Within RPBE, the (0001) surface plane of InPt [P6/mmm, no. 191] is found to have an E_ads of COOH (RPBE) of -0.14 eV, an E_ads of HCOO (RPBE) of -0.69 eV and an E_ads(COOH) − E_ads(HCOO) (RPBE) of 0.55 eV.